{"compound": "barium bismuth tantalum oxide (BaBi2Ta2O9)", "space_group": "#139", "method": "SCAN", "onset of strong absorption (10 per μm) [eV]": 3.861, "reflectance at 589 nm [%]": 18.54, "refractive index at 589 nm": 2.512, "extinction coefficient at 589 nm": 0.000, "refractive index at 193 nm": 2.197, "extinction coefficient at 193 nm": 1.727}
{"compound": "AlSCl", "space_group": "#160", "system": "+1.6% uniaxial deformation along [11-20]", "method": "HLE17", "onset of strong absorption (10 per μm) [eV]": 5.720, "reflectance at 589 nm [%]": 9.472, "refractive index at 589 nm": 1.889, "extinction coefficient at 589 nm": 0.000, "refractive index at 193 nm": 2.792, "extinction coefficient at 193 nm": 0.341}
{"compound": "Sn2Zr2S7Se", "space_group": "#156", "method": "mTASK", "onset of strong absorption (10 per μm) [eV]": 2.531, "reflectance at 589 nm [%]": 25.07, "refractive index at 589 nm": 3.003, "extinction coefficient at 589 nm": 0.068, "refractive index at 193 nm": 2.615, "extinction coefficient at 193 nm": 1.359}
{"compound": "SnCd3S4", "space_group": "Pm", "method": "mBJ", "onset of strong absorption (10 per μm) [eV]": 2.874, "reflectance at 589 nm [%]": 20.52, "refractive index at 589 nm": 2.656, "extinction coefficient at 589 nm": 0.035, "refractive index at 193 nm": 1.913, "extinction coefficient at 193 nm": 1.496}